Calculated properties

copper [Fm3̄m], substitutional Mg-F pair (both on Cu sites), 108-site supercell, 4.04 Å apart, on lattice sites 3.57 Å apart, sharing no host neighbours / RPBE on rescaled r2SCAN geometries (remark: the same calculation in r2SCAN missed its lab check on indium's pairs in Cu and Ag) / binding energy (positive if they attract) -0.039 eV